epsilon-indium monoselenide; MACE-MPA-0+D3(BJ) (machine-learned potential); mean atomic volume 30.2 Å³/atom
MgZnF4 in P-42_1m; GGA-PBE; mean atomic volume 11.8 Å³/atom